Calculated properties

Crystal & Space group & Theory & Relative volume expansion due to spin polarization [%] & Magnetic deformation proxy [%] \\
\hline
orthorhombic CaRuO$_3$ (calcium ruthenium trioxide) & No. 62 & DFT (r2SCAN) & 1.05 & 0.29 \\